Computed values

Within r2SCAN meta-GGA, calcite-type AlBO3 (space group R-3c) is found to have a net spin moment of 0.00 μB/atom.